First-principles data

crystal  space group  system  theory  lattice thermal conductivity [W/(m K)]  isotopically pure lattice thermal conductivity [W/(m K)]  lattice thermal conductivity in 100 nm grains [W/(m K)]  lattice thermal diffusivity [mm²/s]  isochoric heat capacity [MJ/(m³ K)]  heat capacity weighted anharmonic linewidth percent of frequency
CdGa4Sb4S  R3m, no. 160  300 K  r2SCAN+rVV10  13  13  5.4  9.0  1.41  0.80